* vitreous Nb₂O₅, reaction Nb-O + NH3 → Nb-NH2 + H-O of one molecule with one Nb-O bond, at one 1.86 Å bond picked for a low product, with the attacked Nb bonded to 5 O, and the leaving O to 2 Nb at an angle of 110° to the bond: r2SCAN on r2SCAN+rVV10 geometries (remark: not checked against measurements; a learned potential made the glass; other bonds change too; the search is unsure in glasses with a metal; counted from a lower form of the glass) energy of the molecule beside the bond before it reacts (relative to the free gas and the empty glass) -0.62 eV
* compacted SiO₂ glass, reaction Si-O + HCl → Si-Cl + H-O of one molecule with one Si-O bond, at one 1.63 Å bond picked as typical, with the attacked Si bonded to 4 O, and the leaving O to 2 Si at an angle of 124° to the bond: rev-vdW-DF2 on r2SCAN+rVV10 geometries (remark: not checked against measurements; the glass is a bond-switching model) energy of the molecule beside the bond before it reacts (relative to the free gas and the empty glass) 1.33 eV
* amorphous GeSe, reaction Ge-Ge + HF → Ge-F + H-Ge of one molecule with one Ge-Ge bond, at one 2.53 Å bond picked as typical, with the attacked Ge bonded to 2 Se and 2 Ge, and the leaving Ge to 2 Se and 2 Ge at angles of 95°, 108° and 139° to the bond: r2SCAN on r2SCAN+rVV10 geometries (remark: not checked against measurements; a learned potential made the glass) energy of the molecule beside the bond before it reacts (relative to the free gas and the empty glass) -0.12 eV
* vitreous InGaZnO₄, reaction Zn-O + H2S → Zn-SH + H-O of one molecule with one Zn-O bond, at one 2 Å bond picked for a low transition state, with the attacked Zn bonded to 4 O, and the leaving O to 1 Ga, 2 Zn and 1 In at angles of 111°, 120° and 122° to the bond: r2SCAN+rVV10 (remark: not checked against measurements; a learned potential made the glass; other bonds change too; the search is unsure in glasses with a metal) energy of the molecule beside the bond before it reacts (relative to the free gas and the empty glass) 1.59 eV
* amorphous GeSe2, reaction Se-Se + H2 → Se-H + H-Se of one molecule with one Se-Se bond, at one 2.35 Å bond picked as typical, with the attacked Se bonded to 1 Se and 1 Ge, and the leaving Se to 1 Se and 1 Ge at an angle of 94° to the bond: r2SCAN on r2SCAN+rVV10 geometries (remark: not checked against measurements; a learned potential made the glass) energy of the molecule beside the bond before it reacts (relative to the free gas and the empty glass) -0.03 eV
* F-doped silicon oxide (SiOF) with 7 at.% F (amorphous Si₃₆F₈O₆₈ model), reaction Si-F + H2S → Si-SH + HF of one molecule with one Si-F bond, at one 1.58 Å bond picked as typical, with the attacked Si bonded to F at 1.58, O at 1.60, O at 1.60 and O at 1.62 Å, and the leaving F to 1 Si: rev-vdW-DF2 on r2SCAN+rVV10 geometries (remark: not checked against measurements; the glass is a bond-switching model) energy of the molecule beside the bond before it reacts (relative to the free gas and the empty glass) -0.45 eV
* C₉₆H₅₄ model of a-C:H at 36 at% H, reaction C-C + HBr → C-Br + H-C of one molecule with one C-C bond, at one 1.58 Å bond picked for a low transition state, with the attacked C bonded to 1 H and 2 C, and the leaving C to 4 C at angles of 91°, 113° and 133° to the bond: r2SCAN on r2SCAN+rVV10 geometries (remark: not checked against measurements; the glass is a bond-switching model) energy of the molecule beside the bond before it reacts (relative to the free gas and the empty glass) -0.17 eV
* vitreous LaAlO₃, reaction La-O + CH3OH → La-OCH3 + H-O of one molecule with one La-O bond, at one 2.64 Å bond picked as typical, with the attacked La bonded to 7 O, and the leaving O to 2 Al and 1 La at angles of 92° and 113° to the bond: PBE0-D3(BJ) on r2SCAN+rVV10 geometries (remark: not checked against measurements; a learned potential made the glass; other bonds change too; the search is unsure in glasses with a metal) energy of the molecule beside the bond before it reacts (relative to the free gas and the empty glass) 1.63 eV
* SiOₓ glass (x = 1.75, simulated as Si₄₀O₇₀), reaction Si-O + H2 → Si-H + H-O of one molecule with one Si-O bond, at one 1.62 Å bond picked as typical, with the attacked Si bonded to 4 O, and the leaving O to 2 Si at an angle of 125° to the bond: PBE0-D3(BJ) on r2SCAN+rVV10 geometries (remark: not checked against measurements; the glass is a bond-switching model) energy of the molecule beside the bond before it reacts (relative to the free gas and the empty glass) 0.37 eV
* vitreous WO₃, reaction W-O + H2 → W-H + H-O of one molecule with one W-O bond, at one 1.7 Å bond picked for a low product, with the attacked W bonded to 4 O, and the leaving O to 1 W: r2SCAN on r2SCAN+rVV10 geometries (remark: not checked against measurements; a learned potential made the glass; its cells are open ones, with large voids; the search is unsure in glasses with a metal) energy of the molecule beside the bond before it reacts (relative to the free gas and the empty glass) -0.04 eV
* vitreous Al₃O₃N, reaction Al-N + H2 → Al-H + H-N of one molecule with one Al-N bond, at one 1.92 Å bond picked for a low transition state, with the attacked Al bonded to 1 O and 3 N, and the leaving N to 4 Al at angles of 101°, 106° and 133° to the bond: r2SCAN+rVV10 (remark: not checked against measurements; a learned potential made the glass; the search is unsure in glasses with a metal) energy of the molecule beside the bond before it reacts (relative to the free gas and the empty glass) 0.67 eV
* a-Si:H (10% H, H₁₂Si₁₀₈ cell), reaction Si-H + H2S → Si-SH + H2 of one molecule with one Si-H bond, at one 1.49 Å bond picked as typical, with the attacked Si bonded to 2 H and 2 Si, and the leaving H to 1 Si: r2SCAN on r2SCAN+rVV10 geometries (remark: not checked against measurements; a learned potential made the glass; some cells of the glass have a lower form) energy of the molecule beside the bond before it reacts (relative to the free gas and the empty glass) 0.54 eV
* vitreous Ta₂O₅, reaction Ta-O + HCl → Ta-Cl + H-O of one molecule with one Ta-O bond, at one 1.89 Å bond picked for a low transition state, with the attacked Ta bonded to 5 O, and the leaving O to 2 Ta at an angle of 160° to the bond: r2SCAN+rVV10 (remark: not checked against measurements; a learned potential made the glass; the search is unsure in glasses with a metal) energy of the molecule beside the bond before it reacts (relative to the free gas and the empty glass) 0.04 eV
* vitreous Ga₂O₃, reaction Ga-O + HF → Ga-F + H-O of one molecule with one Ga-O bond, at one 1.79 Å bond picked for a low transition state, with the attacked Ga bonded to 4 O, and the leaving O to 2 Ga at an angle of 103° to the bond: rev-vdW-DF2 on r2SCAN+rVV10 geometries (remark: not checked against measurements; a learned potential made the glass; the search is unsure in glasses with a metal) energy of the molecule beside the bond before it reacts (relative to the free gas and the empty glass) -0.66 eV
* amorphous SiC:H with a hydrogen content of 42 at.% (simulation cell Si₄₀C₄₄H₆₀), reaction Si-H + H2S → Si-SH + H2 of one molecule with one Si-H bond, at one 1.51 Å bond picked as typical, with the attacked Si bonded to 1 H and 3 C, and the leaving H to 1 Si: r2SCAN on r2SCAN+rVV10 geometries (remark: not checked against measurements; the glass is a bond-switching model) energy of the molecule beside the bond before it reacts (relative to the free gas and the empty glass) 0.47 eV
* vitreous TeO₂, reaction Te-O + HF → Te-F + H-O of one molecule with one Te-O bond, at one 1.89 Å bond picked for a low transition state, with the attacked Te bonded to 4 O, and the leaving O to 2 Te at an angle of 107° to the bond: r2SCAN+rVV10 (remark: not checked against measurements; a learned potential made the glass) energy of the molecule beside the bond before it reacts (relative to the free gas and the empty glass) -0.81 eV
* vitreous As₂Se₃, reaction As-As + HF → As-F + H-As of one molecule with one As-As bond, at one 2.57 Å bond picked for a low product, with the attacked As bonded to 2 Se and 1 As, and the leaving As to 2 Se and 1 As at angles of 97° and 98° to the bond: rev-vdW-DF2 on r2SCAN+rVV10 geometries (remark: not checked against measurements; a learned potential made the glass) energy of the molecule beside the bond before it reacts (relative to the free gas and the empty glass) -0.25 eV
* amorphous SiO₂ (OH/Si = 1/6, modeled as Si₃₆O₇₅H₆), reaction Si-OH + H2S → Si-SH + H2O of one molecule with one Si-OH bond, at one 1.61 Å bond picked as typical, with the attacked Si bonded to 4 O, and the leaving O to 1 H and 1 Si at an angle of 117° to the bond: rev-vdW-DF2 on r2SCAN+rVV10 geometries (remark: not checked against measurements; the glass is a bond-switching model) energy of the molecule beside the bond before it reacts (relative to the free gas and the empty glass) -0.16 eV
* BPSG (Si₂₈B₆P₄O₇₅ model, Si:B:P = 14:3:2), reaction Si-O + HBr → Si-Br + H-O of one molecule with one Si-O bond, at one 1.62 Å bond picked for a low transition state, with the attacked Si bonded to 4 O, and the leaving O to 2 Si at an angle of 137° to the bond: r2SCAN on r2SCAN+rVV10 geometries (remark: not checked against measurements; the glass is a bond-switching model) energy of the molecule beside the bond before it reacts (relative to the free gas and the empty glass) -0.10 eV
* amorphous SiOCN with 11% H (modelled as Si40O40N18C10H14), reaction Si-N + CH3OH → Si-OCH3 + H-N of one molecule with one Si-N bond, at one 1.74 Å bond picked as typical, with the attacked Si bonded to 2 O and 2 N, and the leaving N to 3 Si at angles of 107° and 124° to the bond: PBE0-D3(BJ) on r2SCAN+rVV10 geometries (remark: not checked against measurements; the glass is a bond-switching model) energy of the molecule beside the bond before it reacts (relative to the free gas and the empty glass) -0.73 eV
* SiN:H (Si-rich, amorphous, H content 13 at.%, model Si₅₂N₅₆H₁₆), reaction Si-Si + NH3 → Si-NH2 + H-Si of one molecule with one Si-Si bond, at one 2.36 Å bond picked as typical, with the attacked Si bonded to 1 H, 2 N and 1 Si, and the leaving Si to 3 N and 1 Si at angles of 104°, 107° and 116° to the bond: r2SCAN on r2SCAN+rVV10 geometries (remark: not checked against measurements; the glass is a bond-switching model) energy of the molecule beside the bond before it reacts (relative to the free gas and the empty glass) 1.26 eV
* vitreous La₂Si₂O₇, reaction Si-O + CH3OH → Si-OCH3 + H-O of one molecule with one Si-O bond, at one 1.63 Å bond picked for a low transition state and for a low product, with the attacked Si bonded to 4 O, and the leaving O to 1 Si and 2 La at angles of 100° and 130° to the bond: r2SCAN on r2SCAN+rVV10 geometries (remark: not checked against measurements; a learned potential made the glass; other bonds change too; the search is unsure in glasses with a metal; includes a lasting rearrangement of the glass) energy of the molecule beside the bond before it reacts (relative to the free gas and the empty glass) 0.24 eV
* vitreous SnO₂, reaction Sn-O + H2 → Sn-H + H-O of one molecule with one Sn-O bond, at one 2.03 Å bond picked as typical, with the attacked Sn bonded to 6 O, and the leaving O to 3 Sn at angles of 107° and 127° to the bond: rev-vdW-DF2 on r2SCAN+rVV10 geometries (remark: not checked against measurements; a learned potential made the glass; the search is unsure in glasses with a metal) energy of the molecule beside the bond before it reacts (relative to the free gas and the empty glass) 0.50 eV
* vitreous Y₂Si₂O₇, reaction Y-O + NH3 → Y-NH2 + H-O of one molecule with one Y-O bond, at one 2.39 Å bond picked for a low transition state, with the attacked Y bonded to 8 O, and the leaving O to 1 Si and 2 Y at angles of 92° and 112° to the bond: r2SCAN on r2SCAN+rVV10 geometries (remark: not checked against measurements; a learned potential made the glass; other bonds change too; the search is unsure in glasses with a metal) energy of the molecule beside the bond before it reacts (relative to the free gas and the empty glass) -0.05 eV